First-principles data

According to r²SCAN, a (10-14) slab of rhombohedral CaZrO$_3$ (calcium zirconate) (space group #167) (O-terminated, with CaZrO beneath) has an outer atoms move out from slab middle (O) of -0.29 Å.

According to r2SCAN+U, the (100) surface of SmTiO3 (space group Pnma) (ending in 2 O over Sm) has an outer atoms move out from slab middle (O) of -0.22 Å.

According to r²SCAN, the (111) surface of Rh2As (space group Fm-3m) (ending in Rh over As) has an outer atoms move out from slab middle (Rh) of -0.11 Å.

At the r2SCAN+U level, a (001) slab of triclinic BaCoP$_2$O$_7$ (space group #2) (BaO-terminated, with PO$_2$ beneath) shows an outer atoms move out from slab middle (O) of 0.14 Å and an outer atoms move out from slab middle (Ba) of -0.49 Å.